With r2SCAN+rVV10, we obtain for a gain peak (mostly the N-C stretch of CH3 bonded to N) in the infrared difference spectrum (after less before, reacting groups only, field normal to the surface, 20 cm-1 line width) of the step Si-H* + Hf(NEtMe)4 → Si-Hf(NEtMe)3* + HNEtMe on Si(100)-(2×1):H with one H bonded to each Si of every dimer (1.2 nm² cell) (remark: the product may have lower forms) a vibrational frequency in the harmonic approximation of 986 cm-1. Calculations on gaseous BH(CO) (name: carbonylhydridoboron) with binary-encounter-Bethe (BEB) theory on Hartree-Fock orbitals with an ωB97M-V threshold (remark: not checked against measurements) yield an electron-impact ionisation rate coefficient for Maxwellian electrons at kT = 2 eV of 1.7e-16 m³/s, an electron-impact ionisation rate coefficient for Maxwellian electrons at kT = 3 eV of 1.2e-15 m³/s, an electron-impact ionisation rate coefficient for Maxwellian electrons at kT = 5 eV of 6.8e-15 m³/s and an electron-impact ionisation rate coefficient for Maxwellian electrons at kT = 10 eV of 3.4e-14 m³/s. With PBE0-D3(BJ), we obtain for gaseous Ag(OtBu) a molecular dipole of 3.84 D, an energy of the highest occupied molecular orbital of -6.28 eV, a calculated HOMO–LUMO gap of 3.58 eV, a zero-point correction of 325.6 kJ/mol, a S°_298 of 372 J/(mol K) and a strongest IR band position (harmonic) of 3092 cm-1. With r2SCAN+rVV10, we obtain for H adatom on freestanding monolayer 1T-PtSe$_2$ (remark: not checked against measurements) a defect formation energy in the neutral charge state, with the chemical potential set by H$_2$ gas of 0.93 eV. With B2GP-PLYP-D3(BJ)//ωB97X-D3(BJ), we obtain for gaseous MoF4(NH2) (name: amidotetrafluoromolybdenum) (remark: not checked against measurements) an ionization energy without geometry relaxation of 9.55 eV, an ionization energy (adiabatic) of 9.33 eV, a vertical electron affinity of 1.79 eV, an electron affinity E(optimized neutral) − E(optimized anion) of 2.45 eV and a VDE of the anion of 2.97 eV. Calculations on an O atom (bonded to 1 In, 1 Ga and 1 Zn; 3.03 Å from the defect) at an O vacancy (charge 0; the missing O was bonded to 1 In, 1 Ga and 1 Zn; nearest metals Zn at 1.4 Å, Ga at 1.7 Å, In at 1.9 Å, Zn at 2.8 Å and Zn at 3.4 Å) in InGaZnO$_4$ in a low-density amorphous state at 5.53 g/cm³ with LAK on r2SCAN geometries (remark: such values missed their lab check; a learned potential made the glass) yield a ¹⁷O C_Q of 3.81 MHz. Calculations on RhCl(CO)* dissociation into RhCl* and CO* on the Al/Rh-terminated RhAl(110) surface with harmonic transition-state theory on r2SCAN+rVV10//rev-vdW-DF2 (remark: the same calculation in rev-vdW-DF2 missed its lab check on barriers) yield a log10 of the forward rate constant in s⁻¹ at 200 °C of 4.2, a log10 of the forward rate constant in s⁻¹ at 300 °C of 5.7, a log10 of the forward rate constant in s⁻¹ at 400 °C of 6.8 and a log₁₀(k_−1/s⁻¹), reverse step, per site with θ = 1 for each reacting adsorbate, T = 300 °C of 10.0. Calculations on the reaction CH3CH(CH3)NC(CH3)NC(CH3)2O* → CH3CH(CH3)NC(CH3)N* + CH3C(CH3)O* on Cu(111) with optB88-vdW//rev-vdW-DF2 (remark: not checked against measurements) yield a surface reaction energy ΔE, each adsorbate in its own cell of 0.31 eV. Calculations on a C atom (bonded to 2 H, C and Al; one of 3 alike) of intact adsorbed AlEt3 on amorphous SiO2 with 4.1 OH per nm² (coverage 0.69 per nm²) with HSE06 ΔSCF on r2SCAN+rVV10 geometries (remark: its lab check passed, but had no case like this; one small patch, and a learned potential made the glass; the surface is metastable, as it has a lower form; at best metastable, as a reacted form is lower) yield a C 1s core-level binding energy (CLBE, from the surface's pre-adsorption vacuum level, aligned to one measured peak) of 288.43 eV. With r2SCAN+rVV10, we obtain for MeSO3H adsorbed on hydroxylated α-Al2O3(0001), with 15.3 bridging OH per nm² (coverage 0.73 per nm², intact) (remark: not checked against measurements; at best metastable, as a reacted form is lower in r2SCAN+rVV10) an adsorption energy, negative when adsorption is favourable of -0.67 eV. With PBEsol, we obtain for interstitial N solute at the symmetric tilt grain boundary of θ-CuAl$_2$ with boundary plane (101) and tilt axis [010] (one solute atom per 0.92 nm²) (remark: not checked against measurements; a lower structure of the clean boundary exists) a segregation energy at the most stable site, relative to an interstitial site in bulk CuAl$_2$ (negative = favourable) of -0.53 eV. Calculations on hcp Pb (r2SCAN structure) with HSE06 yield an average carrier speed at the Fermi level of 14.8 ×10⁵ m/s. With HSE06 on r2SCAN geometries, we obtain for an O atom (neighbours Ga at 1.86 Å (which has 3 O), Zn at 1.89 Å (4 O), In at 2.11 Å (5 O); 2.93 Å from the defect) at an O vacancy (charge +1; the missing O was bonded to 1 Ga and 3 Zn; nearest metals Ga at 1.7 Å, Zn at 2.1 Å, Zn at 2.4 Å, Zn at 2.7 Å and Zn at 3.3 Å) in amorphous InGaZnO_x (In/Ga/Zn molar ratio 1/3/6) (remark: a learned potential made the glass; this form is never the stable one in HSE06) a s-orbital spin population in the atom's PAW sphere of 0.008 electrons and a p-orbital spin population in the atom's PAW sphere of 0.035 electrons. Calculations on the reaction Mo(CO)6* + O* → Mo(CO)5* + CO2* on Mo(110) precovered with 4.6 O per nm² (1.75 nm² cell) with r2SCAN+rVV10//rev-vdW-DF2 (remark: the same calculation in rev-vdW-DF2 missed its lab check on clean surfaces' barriers; the barrier may be too high, as the path starts above the reactants' lowest state) yield a transition-state energy relative to the separately adsorbed reactants of 1.95 eV. Calculations on a 5-layer stack of MoS2 in AbA BcB AbA BaB CbC stacking (sites lettered from the bottom, anions in capitals) with HSE06 on r2SCAN+rVV10 geometries (remark: not checked against measurements) yield a vacuum-aligned VBM at Γ (upper-side vacuum) of -5.692 eV, a layer 1 contribution to the VBM (layers counted from the bottom) of 9 %, a layer 2 contribution to the VBM (layers counted from the bottom) of 37 %, a layer 3 contribution to the VBM (layers counted from the bottom) of 35 %, a layer 4 contribution to the VBM (layers counted from the bottom) of 16 % and a layer 5 contribution to the VBM (layers counted from the bottom) of 3 %. Calculations on a vacancy of F in CaF2 (space group Fm-3m) (in its lowest form at each charge) with HSE06 (remark: the supercell may bias an open shell's anisotropy; not checked against measurements) yield a (0/-1) charge transition level above the VBM at -1.5% hydrostatic volume change of 8.557 eV, a (0/-1) charge transition level above the VBM at +1.5% hydrostatic volume change of 8.424 eV, a CTL (0/-1) referenced to the valence band edge, -2% in-plane biaxial strain on (001) of 8.558 eV, a CTL (0/-1) referenced to the valence band edge, +2% in-plane biaxial strain on (001) of 8.247 eV, a Fermi level above E$_V$ at which the stable charge state changes between 0 and -1, at -1% strain under uniaxial stress along [110] of 8.502 eV and a Fermi level above E$_V$ at which the stable charge state changes between 0 and -1, at +1% strain under uniaxial stress along [110] of 8.459 eV.